DFT results

Compound & Symmetry & measured & Method & Result \\
\hline
Li11Cr3Ti4O18 & C2/m & - & r²SCAN+U & density 3.73 g/cm³; energy above competing phases 1 meV/atom \\
Li2SnV2O6 & Pnma & - & r²SCAN+U & density 4.92 g/cm³; energy above competing phases 27 meV/atom \\
ZrMo2O5 & P1 & - & DFT (r2SCAN) & density 6.27 g/cm³; energy above competing phases 128 meV/atom; cohesive energy 6.36 eV/atom; states at Fermi level 0.12 per eV per atom \\
Bi & R-3c & Bi (R-3m): density 9.808 g/cm³ (298 K) & DFT (PBEsol) & density 11.12 g/cm³; energy above competing phases 42 meV/atom; states at Fermi level 0.54 per eV per atom \\
TaMoO & P2_1/c & - & DFT (r2SCAN) & density 11.28 g/cm³; energy above competing phases 121 meV/atom; cohesive energy 6.90 eV/atom; states at Fermi level 0.37 per eV per atom \\
Ru3Si & Pmma & - & DFT (r2SCAN) & density 10.58 g/cm³; energy above competing phases 51 meV/atom; cohesive energy 6.17 eV/atom; states at Fermi level 0.57 per eV per atom \\
MoIrAl3 & Pm-3m & - & DFT (r2SCAN) & density 8.18 g/cm³; energy above competing phases 150 meV/atom; cohesive energy 5.21 eV/atom; states at Fermi level 0.59 per eV per atom \\
MgCuZn3 & Cm & - & DFT (r2SCAN) & density 6.46 g/cm³; energy above competing phases 30 meV/atom; cohesive energy 2.13 eV/atom; states at Fermi level 0.24 per eV per atom \\